Simulation summary

Compound	Symmetry	Case	Functional	Remark	Result	experiment
Cd2SeTe	R3m	(11-20) surface, 6.7 Å film	PBE+D3	-	EA 3.87 eV	-
Pb3CdSe2Te2	R3m	-	DFT-PBE	doubtful: it includes the strain energy of another functional's geometry	formation energy per atom -0.46 eV per atom	-
(10-11)-oriented ilmenite-type NbNaO3 surface	R-3	4.5 Å film	HSE06+D3(BJ)	-	ionisation energy 7.60 eV	-
Mo2SeTe3	Pm	2D sheet, 1 layer	PBE+D3(BJ)	doubtful	electron work function 4.40 eV	-
Cd4TeSe3	P-43m	-	PET-MAD-S 1.6+D3(BJ) (machine-learned potential)	-	formation energy per atom -0.68 eV per atom	-
CuAl2	Pmmm	neutral vacant Al site (VAl) (next to 10 Al and 2 Cu), 36-atom cell	r²SCAN+D4	-	electronic density of states near the Fermi level (within about 0.4 eV) 0.310 states/eV per atom	-
SrCu4As2	R-3m	-	DFT (LDA)	-	electronic density of states near the Fermi level (within about 0.2 eV) 0.206 states/eV per atom	-
(11-20)-oriented CuNi surface	P-6m2	6.2 Å film	DFT-PBE	-	calculated energy band gap 0.00 eV	-
MgO	Fm-3m	(110) surface, 6.0 Å film	r²SCAN+D4	-	E_surf 2.57 J/m2	MgO (Fm-3m): mean surface energy 1 J/m² (298 K, in vacuum)
Ba-122 (Fe2BaAs2)	-	(101) facet, 11.4 Å film	DFT-PBE	doubtful	E_surf 1.17 J/m2	-
orthorhombic AgF2	-	2D sheet, 2 layers	PBE+D3	-	electronic density of states near the Fermi level (within about 0.2 eV) 0.632 states/eV per atom	-
MoWS3Se	Cm	2D sheet, 1 layer	rev-vdW-DF2	doubtful	EA 4.45 eV	-